First-principles data

Compound & Symmetry & Theory & Calculated band gap E$_g$ [eV] \\
\hline
TiGeTe6 & C2/m & r2SCAN+D4 & 0.42 \\
KSeO$_2$F & Cc, no. 9 & r2SCANh & 4.36 \\